First-principles data

Within r2SCAN+rVV10, Pd3Hg5Te in I-4m2 is found to have a bulk modulus B of 88 GPa.
Within r²SCAN, Hf3Nb5S4 in C2/m is found to have a bulk modulus B of 76 GPa.
Ni2Pd6Te in Cmmm was studied in GGA-PBEsol, where its bulk modulus B equals 172 GPa.
NaLi3Tl2Bi2 in P-3m1 was studied in r2SCAN+rVV10, where its bulk modulus B equals 30 GPa.
Th3Ga2S2 in R-3m was studied in r²SCAN, where its bulk modulus B equals 110 GPa.
Within r²SCAN, Nb2VS4 in Pnnm is found to have a bulk modulus B of 102 GPa.
Co2Pd3Zn4 in P-3m1 was studied in r²SCAN, where its bulk modulus B equals 150 GPa.
Mo2Re2H3 in Pbam was studied in r²SCAN, where its bulk modulus B equals 321 GPa.
Within r2SCAN+rVV10, Ba2Zn4Mn2As2Te5 in P-3m1 is found to have a bulk modulus B of 45 GPa.
4H-barium rhodate was studied in GGA-PBEsol, where its bulk modulus B equals 123 GPa.
Cu5Ti5Ta4VO25 in P2_1 was studied in r²SCAN, where its bulk modulus B equals 74 GPa.
La8Fe4Ti4GeAsP2N12 in Pmm2 was studied in r²SCAN, where its bulk modulus B equals 113 GPa.
CaMn4Fe3O12 in Im-3 was studied in r²SCAN, where its bulk modulus B equals 194 GPa.
Within r2SCAN+U, Mg3NiFe2Sc2Mo4O16 in P2/m is found to have a bulk modulus B of 168 GPa.
Ag2Cu2O3 in I4_1/amd was studied in r2SCAN+rVV10, where its bulk modulus B equals 132 GPa.
ZnInSbTe in R-3m was studied in r2SCAN+rVV10, where its bulk modulus B equals 40 GPa.